Simulation summary

AgGe2Te3 (space group No. 71), (010) slab by r2SCAN+rVV10 -> work function φ 4.75 eV
Sc4SiTe3 (space group P63/mmc) by DFT-r2SCAN -> calculated energy band gap 0.00 eV
AgNb3O8 (space group No. 14) by DFT-r2SCAN -> magnetic moment 0.00 Bohr magnetons per atom
BeGeAsP (space group No. 9) by G0W0 with spin-orbit coupling -> calculated energy band gap 1.54 eV
lanthanum cobaltate (space group No. 15), (11-1) slab by DFT-r2SCAN -> VBM depth below vacuum 5.43 eV
V5Ge3C (space group No. 193), (10-10) slab, slab: large by BEEF-vdW, on RPBE's structures -> ΔE_CO* (BEEF-vdW) -1.58 eV
InGa2AlO6 (space group No. 33) by DFT-r2SCAN -> bulk elastic modulus 181 GPa
SrRuSi2 (space group P21/m) by r2SCAN+rVV10 -> bulk elastic modulus 109 GPa